When the aqueous [SrBr(H2O)7]⁺ ion (CN = 8, square antiprismatic, total spin 0) is calculated with B3LYP-D4/C-PCM with 12 explicit outer waters, the average bond distance r(Sr–Br) is 3.436 Å, the mean Sr–O(water) bond distance is 2.651 Å, the number of H-bonds donated by the solute to the outer waters is 12 and the number of HOH···solute hydrogen bonds from the outer waters is 6.